Simulation summary

Formula  Symmetry  Functional  Computed band gap Eg [eV]  experiment
MnP-type vanadium(II) sulfide  -  GGA-PBEsol  0.0  -
B₂O₆PbZr  R3̄  HSE  5.4  -
HgPbS₂  C2  HSE06+D3  0.9  -
CuLiS  P4/nmm  HSE  2.3  CuLiS (phase not stated): optical gap 2.5 eV (forbidden direct transition assumed, sputtered film, optical transmission and reflection)